quartz (SiO2) (P3_221, No. 154), O vacancy defect, charge 0, atom: O with 2 Si at 1.61 Å, 3.5 Å from the defect by DFT-r2SCAN (remark: the vacancy's electrons may be shared out unevenly) => net Bader charge on O in the ground state -1.61 e, defect-induced change in the Bader charge on oxygen 0.01 e